MgGeAs2(110)/CdGeAs2(110) by HSE (remark: not checked against measurements) => valence band lineup (MgGeAs2 measured from CdGeAs2) -0.35 eV, conduction band lineup (MgGeAs2 measured from CdGeAs2) 0.72 eV
Pbca HfO2(010) on P4/nmm BiOF(001) by r2SCAN+rVV10 with HSE06 band edges => valence band lineup (HfO2 measured from BiOF) -0.61 eV
InGaAs2(100) [zincblende (110)]/AgInSe2(110) by r2SCAN+rVV10 with HSE06 band edges (remark: not checked against measurements) => valence band lineup (InGaAs2 measured from AgInSe2) 0.55 eV, conduction band lineup (InGaAs2 measured from AgInSe2) 0.22 eV
MgGeAs2(001)/Ag3AsS3(11-20) by r2SCAN+rVV10 with HSE06 band edges => valence band lineup (MgGeAs2 measured from Ag3AsS3) -0.01 eV, conduction band lineup (MgGeAs2 measured from Ag3AsS3) -0.27 eV
Y2O3(110)/rhombohedral InSe(0001) by r2SCAN+rVV10 with HSE06 band edges => valence band lineup (Y2O3 measured from InSe) -0.63 eV, conduction band lineup (Y2O3 measured from InSe) 3.92 eV
F-43m SiC(111)B on F-43m GaN(111)A, fit 3 by r2SCAN+rVV10 (remark: not checked against measurements) => valence band lineup (SiC measured from GaN) -0.02 eV, conduction band lineup (SiC measured from GaN) -0.49 eV [experiment: the interface of SiC with GaN: valence band offset = 1.02 eV (in size, on 6H-SiC, type-II), conduction band offset = 0.62 eV (in size, on 6H-SiC, type-II)]
Si3Ge(112) [diamond structure (110)]/hexagonal GaN(11-20) by r2SCAN+rVV10 with HSE06 band edges => valence band lineup (Si3Ge measured from GaN) 1.93 eV, conduction band lineup (Si3Ge measured from GaN) -0.45 eV
NdB3O6(10-1)/NaYS2(10-14) by r2SCAN+rVV10 with HSE06 band edges (remark: 4f levels left out) => valence band lineup (NdB3O6 measured from NaYS2) -1.92 eV, conduction band lineup (NdB3O6 measured from NaYS2) 2.34 eV
Ba2TiSi2O8(100)/Bi2GeO5(110) by r2SCAN+rVV10 with HSE06 band edges => valence band lineup (Ba2TiSi2O8 measured from Bi2GeO5) -1.19 eV
MgO(100)/GaAs(100), lattice match 2 by r2SCAN+rVV10 with dielectric-dependent hybrid r2SCAN band edges (remark: this method missed its lab check) => valence band lineup (MgO measured from GaAs) -4.22 eV, conduction band lineup (MgO measured from GaAs) 3.19 eV [experiment: the interface of GaAs with MgO: valence band offset = 4.2 eV (GaAs's edge is the higher, n-type GaAs), conduction band offset = 2.2 eV (MgO's edge is the higher, n-type GaAs)]
Ag2O(110)/PbZrO3(100) by r2SCAN+rVV10 with HSE06 band edges => valence band lineup (Ag2O measured from PbZrO3) 0.18 eV, conduction band lineup (Ag2O measured from PbZrO3) -2.33 eV
F-43m ZnS(110) on Fd-3m Si(110), fit 2 by r2SCAN+rVV10 with HSE06 band edges (remark: this method missed its lab check) => valence band lineup (ZnS measured from Si) -1.75 eV, conduction band lineup (ZnS measured from Si) 0.54 eV [experiment: the interface of Si with ZnS: valence band offset = 1.7 eV (in size, (001) face, Si(001) substrate)]
ferroelectric orthorhombic ZrO2(110)/cubic LaAlO3(110) by r2SCAN+rVV10 with HSE06 band edges => valence band lineup (ZrO2 measured from LaAlO3) -0.30 eV, conduction band lineup (ZrO2 measured from LaAlO3) 0.33 eV
SiGe(110)/Ge(110) by r2SCAN+rVV10 with dielectric-dependent hybrid r2SCAN band edges (remark: not checked against measurements) => valence band lineup (SiGe measured from Ge) -0.42 eV, conduction band lineup (SiGe measured from Ge) -0.02 eV
CuInSe2(110)/ZnSnAs2(110) by r2SCAN+rVV10 with HSE06 band edges (remark: not checked against measurements) => valence band lineup (CuInSe2 measured from ZnSnAs2) -0.34 eV, conduction band lineup (CuInSe2 measured from ZnSnAs2) -0.24 eV
BaTiF6(10-10)/Sr2Sn(100) by r2SCAN+rVV10 with HSE06 band edges => valence band lineup (BaTiF6 measured from Sr2Sn) -6.13 eV, conduction band lineup (BaTiF6 measured from Sr2Sn) -0.02 eV
P63mc AlN(0001)A on P21/m V2O5(001) by r2SCAN+rVV10 with HSE06 band edges => valence band lineup (AlN measured from V2O5) -0.04 eV, conduction band lineup (AlN measured from V2O5) 2.77 eV
Gd3NbO7(100)/GaSb(110) by r2SCAN+rVV10 with HSE06 band edges (remark: 4f levels left out) => valence band lineup (Gd3NbO7 measured from GaSb) -2.93 eV, conduction band lineup (Gd3NbO7 measured from GaSb) 0.71 eV
La2Zr2O7(110)/Ca2Ta2O7(110) by r2SCAN+rVV10 with HSE06 band edges => valence band lineup (La2Zr2O7 measured from Ca2Ta2O7) -1.46 eV, conduction band lineup (La2Zr2O7 measured from Ca2Ta2O7) 0.37 eV
Ca3WO6(10-1)/AlInP2(100) [zincblende (110)] by r2SCAN+rVV10 with HSE06 band edges => valence band lineup (Ca3WO6 measured from AlInP2) -3.02 eV, conduction band lineup (Ca3WO6 measured from AlInP2) -0.59 eV
Fd-3m Si(110) on I-42d CuInS2(110) by HSE => valence band lineup (Si measured from CuInS2) 0.45 eV [experiment: the interface of Si with CuInS2: valence band offset = 0.08 eV (in size, core-level XPS)]
NiTiO3(0001)/InF3(0001) by r2SCAN+rVV10 with HSE06 band edges => valence band lineup (NiTiO3 measured from InF3) 3.37 eV, conduction band lineup (NiTiO3 measured from InF3) 1.10 eV
Ibam Ba2ZnBi2(110) on P42/mnm GeO2(110) by r2SCAN+rVV10 with HSE06 band edges => valence band lineup (Ba2ZnBi2 measured from GeO2) 3.64 eV, conduction band lineup (Ba2ZnBi2 measured from GeO2) -0.08 eV
CaF2(111)/InVO4(010) by r2SCAN+rVV10 with HSE06 band edges => valence band lineup (CaF2 measured from InVO4) -0.97 eV, conduction band lineup (CaF2 measured from InVO4) 3.87 eV